First-principles data

PBEsol+DMFT predicts that orthorhombic FeB4 has a highest long-lived on-site d-electron moment in the paramagnetic (PM) phase of 0.174 Bohr magnetons, a largest instantaneous d-shell moment m_inst of 1.597 Bohr magnetons and a mass enhancement factor of 1.179.
PBEsol+DMFT predicts that intermetallic MgNi in P63/mmc has a highest long-lived on-site d-electron moment in the paramagnetic (PM) phase of 0.101 Bohr magnetons, a largest instantaneous d-shell moment m_inst of 0.918 Bohr magnetons and a mass enhancement factor of 1.371.